HSE06 run on interstitial O near the a-ZrO₂/a-Al₂O₃ interface, within amorphous Al₂O₃, 5.1 Å off interface 2, attached to 2 O in charge state q = +2, to 3 Al in charge state q = -2, electron chemical potential at the VBM of a-ZrO₂, O₂ molecules as reference (remark: one site in one model; the defect moves or rebonds away from this site; not converged with the cell's size; not checked against measurements) finished: formation energy (charge -2) = 4.99 eV
LAK on r2SCAN geometries run on amorphous phase of In-Ga-Zn-O with 1:1:2 cation stoichiometry, O atom (bonded to 1 Ga and 3 Zn at 1.88 to 2.08 Å), quenched structure 7, no defects (remark: such values missed their lab check; a learned potential made the glass) finished: quadrupole coupling C_Q of ¹⁷O = -2.79 MHz
r2SCAN ΔSCF on r2SCAN+rVV10 geometries run on HfO₂(1̄11) (monoclinic, hydroxylated, 2.3 terminal OH nm⁻² + 2.3 bridging OH nm⁻²), Cl atom (bonded to Al, and to Hf of the surface) of intact adsorbed AlMeCl2, coverage 0.76 × 10¹⁴ cm⁻² (remark: its lab check passed, but had no case like this; a bond of the surface opens) finished: core-level Cl 2p3/2 binding energy (from the vacuum level of the adsorbate-free surface, calibrated to one measured line) = 203.75 eV
B3LYP-D4/C-PCM with no outer waters run on water-solvated [RuO(SO₄)(H₂O)₄] complex, octahedral, triplet, ligand bound by 1 sulfuryl O; ligand, in any protonation state: sulfate finished: highest harmonic wavenumber = 3785 cm-1
ωB97M-V//r2SCAN+rVV10 run on HfF₄ (100) surface, ligand transfer F* + Sn(acac)2 → acac* + SnF(acac), which hands acac to a top Hf atom (originally bonded to 6 F), A = 1.52 nm² per surface cell (remark: not checked against measurements) finished: adsorption energy before reaction (negative if bound) = -2.10 eV, reaction energy (from the separated reactants to the separated products) = -1.40 eV, reaction energy (from the separated reactants to the adsorbed products, before desorption) = -1.82 eV, desorption energy of the gaseous product = 0.42 eV, reaction energy (from the separated reactants to the separated products, in the surface's lowest form found) = -1.50 eV
PBEsol run on Ru substituting for Ti at the (113) twin boundary in C54 TiSi2, one solute atom per 0.72 nm², with a the shortest axis and c the longest (remark: not checked against measurements) finished: segregation energy from a substitutional site in bulk TiSi2 (negative if bound) (most stable site) = -1.00 eV
ωB97M-V//ωB97X-D3(BJ) run on gas-phase electron-impact dissociative ionization Cr(CO)₅(OH₂) + e⁻ → CO⁺ + Cr(CO)₄(OH₂) + 2e⁻ (remark: not checked against measurements) finished: thermochemical threshold energy at 0 K = 15.50 eV
transition-state theory on HSE06-D3(BJ)//r2SCAN+rVV10 run on zinc-blende ZnS(110) at full H₂S coverage (one per top Zn), one third dissociatively adsorbed as SH and H, reaction S-H* + WF6 → S-WF5* + HF (first ligand exchange), lateral cell area of 1.22 nm² (remark: r2SCAN+rVV10 missed its lab check on barriers; the reference surface relaxed to a lower form) finished: log10 of the rate constant of crossing the barrier in s⁻¹ (from the adsorbed state, 300 °C) = 4.8, log10 of the rate constant of crossing the barrier in s⁻¹ (from the adsorbed state, 400 °C) = 6.0
r2SCAN run on zinc-blende GaAs in F-43m, As on Ga's site next to Be on Ga's site, charge 0, Cs symmetry, local vibrational mode: the 3rd highest of 3 finished: share of the mode's kinetic energy (on the defect's Be) = 0.93, share of the mode's kinetic energy (on an As 2.30 Å from the defect's Be) = 0.03, share of the mode's kinetic energy (on an As 2.29 Å from the defect's Be) = 0.02, angle of the motion from a ⟨110⟩ direction (for the defect's Be) = 13 degrees
r2SCAN run on amorphous oxide of Ga and Zn in the atomic ratio 1:2, Ga atom (bonded to 4 O; 3.09 Å from the defect) at an O vacancy with one H 2.4 Å away (charge -1; as H on metal; the missing O was bonded to 1 Ga and 3 Zn; the metals nearest to the vacant site are Zn at 1.6 Å, Ga at 1.8 Å, Zn at 2.0 Å, Zn at 2.5 Å and Zn at 3.5 Å) (remark: not checked against measurements; a learned potential made the glass; metals trap two of the electrons, and in HSE06 such forms are almost never as stable as charge +1; without the cell's charged background, about 0.2 eV higher per unit of positive charge; with the core hole its sign may differ) finished: initial-state Ga 1s binding-energy shift (relative to its element's mean in the defect-free film) = -0.19 eV, initial-state Ga 1s binding-energy shift (relative to the same atom without the defect) = 0.02 eV
ωB97X-D3(BJ) run on gaseous As(iPr)3⁺, doublet, cation of: triisopropylarsine finished: As-C distance (center to ligand) = 1.947 Å, smallest C-As-C angle = 111 degrees, largest C-As-C angle = 113 degrees
r2SCAN on r2SCAN+rVV10 geometries run on unsupported (111) nanosheet comprising 6 cationic layers of orthorhombic Pca21-Hf₀.₅Zr₀.₅O₂, polar axis c, Hf and Zr in alternate planes, with 1 × (OH⁻ added on the positive face and H⁺ added on the negative face), doped with 1 Ti for Hf per 45 Å² cell, dopants in the outermost cation layer at the polarization's positive face (remark: not checked against measurements) finished: solution energy (taking up rutile TiO2 and giving off monoclinic HfO2) = 0.018 eV per Ti
harmonic transition-state theory on optB88-vdW//rev-vdW-DF2 run on the reaction Si3H8* → SiH3SiH2SiH2* + H* on Co/Si-terminated CoSi(100) precovered with 3.4 CH2CHCH2 per nm², 1.17 nm² cell (remark: the same calculation in rev-vdW-DF2 missed its lab check on clean surfaces' barriers; the layer rearranges into a higher form than its reference, and a lower one may exist; it may split as it lands) finished: log10 of the forward rate constant in s⁻¹ (200 °C) = 9.1, log10 of the forward rate constant in s⁻¹ (300 °C) = 9.5, log10 of the forward rate constant in s⁻¹ (400 °C) = 9.9
DD-r2SCAN run on alpha-quartz SiO2 in P3221, vacancy of Si next to interstitial H, in its lowest form at each charge (remark: depends on the cell's size; not checked against measurements) finished: relaxation volume (charge -1, Fermi level at the valence band top) = -39.5 Å³, relaxation volume (charge -1, Fermi level at the conduction band bottom) = -60.1 Å³, slope of the formation energy with tensile biaxial strain in the (001) plane (charge -1, Fermi level at the valence band top) = 81 meV/%, slope of the formation energy with tensile strain under uniaxial stress along [100] (charge -1, Fermi level at the valence band top, minimum over orientations) = -36 meV/%, slope of the formation energy with tensile strain under uniaxial stress along [100] (charge -1, Fermi level at the valence band top, maximum over orientations) = 74 meV/%
HSE06 ΔSCF on r2SCAN+rVV10 geometries run on H-covered Si(100)-p(2×1) with all dimers doubly occupied (one H per dimer Si), Ni atom (in C5H7NiO2; bonded to 2 O, and to 2 Si of the surface) of the adsorbed product of the step Si-H* + Ni(acac)2 → Si-Ni(acac)* + Hacac, coverage 0.85 × 10¹⁴ cm⁻² (remark: not checked against measurements; the product may have lower forms; less sure for a transition metal in a compound) finished: core-level Ni 2p3/2 binding-energy shift (relative to Ni bonded to 4 O in gaseous Ni(acac)2) = -3.49 eV
r2SCAN run on amorphous oxide of In and Ga in the atomic ratio 3:1, O atom (bonded to 3 In and 1 Ga; 3.97 Å from the defect) at interstitial H (charge +1; as a hydroxyl; nearest metals Ga at 2.5 Å, In at 2.5 Å, In at 2.6 Å, In at 2.6 Å and In at 3.1 Å) (remark: such values missed their lab check; a learned potential made the glass) finished: quadrupole coupling C_Q of ¹⁷O = 1.90 MHz, field-gradient asymmetry η = 0.80
HSE06 on r2SCAN geometries run on amorphous oxide of In and Zn in the atomic ratio 2:1, H atom (neighbours Zn at 1.77 Å (which has 4 O), In at 2.02 Å (5 O), In at 2.14 Å (4 O); nearest O at 2.35 and 2.55 Å) at an O vacancy with one H 3.1 Å away (charge 0; as H on metal; the missing O was bonded to 3 In and 1 Zn; the metals nearest to the vacant site are In at 1.8 Å, In at 2.2 Å, In at 2.2 Å, In at 3.4 Å and In at 3.5 Å) (remark: a learned potential made the glass; the structure isn't a minimum in HSE06; this form is never the stable one in HSE06) finished: net s spin on the atom (in its PAW sphere) = 0.028 electrons
HSE06 on r2SCAN geometries run on amorphous In-Zn oxide (In:Zn = 1:3), O atom (bonded to 2 In and 2 Zn; 3.19 Å from the defect) at an O vacancy (charge +2; the missing O was bonded to 4 Zn; nearest metals Zn at 1.8 Å, Zn at 1.9 Å, Zn at 2.0 Å, Zn at 2.1 Å and Zn at 3.0 Å) (remark: such values missed their lab check; a learned potential made the glass) finished: quadrupole coupling C_Q of ¹⁷O = 2.20 MHz
r2SCAN + one-dimensional multiphonon theory with HSE06 coupling run on wurtzite AlN in P63mc, Sc on Al's site next to interstitial H, net spin 0 μB at charge +1 and 1 μB at charge 0, in a metastable form at charge 0 (remark: one charge is never the lowest (negative U); such values missed their lab check badly, and real capture can be far faster) finished: direct multiphonon capture cross-section at 300 K (electron capture at charge +1) = 8e-14 cm²
HSE06 run on alpha-Al₂O₃ in R3̄c, La–Zr defect pair (La_Al–Zr_Al), lowest-energy structure taken separately for each charge (remark: not checked against measurements) finished: relaxation volume (charge 0) = 30.6 Å³
HSE06 run on sinoite (Si₂N₂O), Al–N defect pair (Al_Si–N_O), charge 0, spin 1, about C1 symmetry, nucleus: Al with 4 N at 1.78 to 1.88 Å, part of the defect, 1.88 Å from the atom with the most spin (remark: the isotropic part lacks core polarization) finished: isotropic ²⁷Al hyperfine coupling a = -19.9 MHz, axial ²⁷Al hyperfine coupling b (A∥ = a + 2b) = 1.14 MHz
r2SCAN run on Cu in Fm3̄m, Mo–Mo solute pair (both atoms on Cu lattice sites), cell with 108 lattice sites, actual separation 3.65 Å, nominal site separation 3.57 Å, 4 mutual host neighbours finished: magnetic moment of Mo = 0.00 μB
LAK on r2SCAN geometries run on V-doped Ge (Fd-3m, 6.8×10²⁰ cm⁻³, 1.56 at.% substitutional V), neutral dopants in a periodic supercell, undoped r2SCAN lattice parameters, without SOC, CBM taken at L (remark: not checked against measurements) finished: number of free holes per dopant = 1
r2SCAN+rVV10 on rescaled rev-vdW-DF2 geometries run on Pd_Ni defect 0.1 Å beneath the Ni/Si-terminated (010) surface of NiSi, indexed with b < a < c (remark: the same calculation in rev-vdW-DF2 missed its lab check on pure metals) finished: substitution energy (Pd taken from solid Pd, Ni returned to ferromagnetic solid Ni) = -0.40 eV, segregation energy (from the like site 5.0 Å deep, negative if this site is favored) = -0.65 eV